Calculations on HfV₂O₆ (C2/m, monoclinic) (for T = 600 K) with r²SCAN+U yield a κ_L along a in a single 100 nm grain of 2.3 W/m-K, a κ_L ∥ b (within one 100 nm grain) of 3.7 W/m-K and a grain-interior phonon thermal conductivity parallel to c at 100 nm grain size of 3.0 W/m-K.
Calculations on PdCrO₄ (Cmmm, orthorhombic) (for T = 300 K) with r²SCAN yield a κ_L along a in a single 100 nm grain of 15 W/m-K, a κ_L ∥ b (within one 100 nm grain) of 18 W/m-K and a grain-interior phonon thermal conductivity parallel to c at 100 nm grain size of 35 W/m-K.
Calculations on monazite-type CaSO₄ (P2₁/c, monoclinic) (for T = 600 K) with r²SCAN yield a κ_L along a in a single 100 nm grain of 1.4 W/m-K, a κ_L ∥ b (within one 100 nm grain) of 1.2 W/m-K and a grain-interior phonon thermal conductivity parallel to c at 100 nm grain size of 1.3 W/m-K.
With r²SCAN+rVV10, we obtain for BaLaAgTe3 (Cmcm) (at 300 K) a κ_L along a in a single 100 nm grain of 1.4 W/m-K, a κ_L ∥ b (within one 100 nm grain) of 0.47 W/m-K and a grain-interior phonon thermal conductivity parallel to c at 100 nm grain size of 0.78 W/m-K.